Simulation summary

According to one-shot HSE06 on r2SCAN+rVV10 orbitals and geometries, a free-standing (111) film of 5 cation layers cut from rhombohedral (R3) HfO2 (indexed on a 5.1 × 5.1 × 5.1 Å cell, with 2 × (O replaced by NH) on each face per 44 Å² cell, faces named by its polarization as cut) (remark: not checked against measurements; the film left that phase as it relaxed, and what it became depends on the search; rough, as the bare film leaves this phase) has an energy change from the bare film (per O replaced by NH, taking up NH3 and giving off H2O, negative if favorable) of 1.024 eV.

At the PBEsol on r2SCAN+rVV10 geometries level, a polar o-phase (Pca21) ZrO$_2$ (001) film with 6 layers of metal ions and vacuum on both sides (polar axis c, with 2 × (O added as a peroxide) on each face per 27 Å² cell, faces named by its polarization as cut) (remark: not checked against measurements; the film left that phase as it relaxed, and what it became depends on the search; rough, as the bare film leaves this phase) shows an energy change from the bare film (per O added as a peroxide, taking up O2, negative if favorable) of 0.152 eV.

According to one-shot HSE06 on r2SCAN+rVV10 orbitals and geometries, a free-standing (001) film of 6 cation layers cut from polar orthorhombic (Pca21) Hf0.5Zr0.5O2 (polar axis c, Hf and Zr in alternate planes, with 1 × (O replaced by 2 Cl) on each face per 26 Å² cell, faces named by its polarization as cut) (remark: not checked against measurements; the film left that phase as it relaxed, and what it became depends on the search; rough, as the bare film leaves this phase) has an energy change from the bare film (per O replaced by 2 Cl, taking up HCl and giving off H2O, negative if favorable) of -0.600 eV.